Computed values

Calculations on Y₈C₃NSe₃ (R3̄m, #166) with r²SCAN yield an avg. Im ε_inter for λ from 800 to 2500 nm of 6.0.
With r2SCAN+rVV10 shifted to the HSE06 gap, we obtain for C₉H₁₃NO₃ (P2₁, #4) a refractive index at 589 nm for light polarized along b of 1.63, an index of refraction along a at a wavelength of 589 nm of 1.72 and a refractive index at 589 nm normal to the ab plane of 1.87.
Calculations on C₁₀H₁₈N₂NiO₈ (P2₁/c, #14) with r2SCAN+rVV10 yield a 2p orbital population per C atom (occupied states) of 2.6, a normalized first moment of the occupied C 2p projected density of states about the VBM of -6.39 eV, a 2p orbital population per O atom (occupied states) of 4.8 and a normalized first moment of the occupied O 2p projected density of states about the VBM of -4.88 eV.
Calculations on ZrLi₂F₆ (C2/c, #15) with r2SCAN+SOC yield a valence-band spin splitting of 0.00 meV, a coefficient α of the SOC-induced valence-band spin splitting of 0.00 eV Å, a spin splitting Δ_CB of 0.00 meV and a conduction-band spin-splitting constant α of 0.00 eV Å.